First-principles data

As2Se3 (space group C2/m), interstitial P by r2SCAN+rVV10 (remark: this charge state isn't settled) => shortest P–Se bond length, q = +5 2.19 Å, shortest P–Se bond length, q = +3 2.24 Å, shortest P–Se bond length, q = -1 2.18 Å